DFT results

At the r2SCAN+rVV10 level, Ag2CdSiTe4 [I-4] shows a lowest zone-center optical phonon frequency of 21 cm⁻¹, a maximum phonon frequency ω_max at Γ (with NAC) of 344 cm⁻¹ and a largest principal static dielectric constant of 11.3.